* tetragonal MgIrGe (P4/nmm, tetragonal): r²SCAN real relative permittivity (n² − k²) at 633 nm 6.5, absorptive part ε2 of the complex permittivity for 633 nm light 18
* orthorhombic Sr3O2F (Cmcm, orthorhombic): r²SCAN real relative permittivity (n² − k²) at 633 nm 1.4, absorptive part ε2 of the complex permittivity for 633 nm light 0.44
* CaCuGe2 (Cmcm): r²SCAN real relative permittivity (n² − k²) at 633 nm 1.6, absorptive part ε2 of the complex permittivity for 633 nm light 11
* orthorhombic La6PtAu5 (Immm, orthorhombic): r²SCAN real relative permittivity (n² − k²) at 633 nm -6.1, absorptive part ε2 of the complex permittivity for 633 nm light 19
* TiCoNiSn (F-43m): r²SCAN real relative permittivity (n² − k²) at 633 nm 9.0, absorptive part ε2 of the complex permittivity for 633 nm light 12
* La3Cu4Zn7 (C2/m): r²SCAN real relative permittivity (n² − k²) at 633 nm -11, absorptive part ε2 of the complex permittivity for 633 nm light 20
* L12 DyAl3: r²SCAN real relative permittivity (n² − k²) at 633 nm 7.8, absorptive part ε2 of the complex permittivity for 633 nm light 35
* antiperovskite Co3PdN: r²SCAN real relative permittivity (n² − k²) at 633 nm 4.0, absorptive part ε2 of the complex permittivity for 633 nm light 25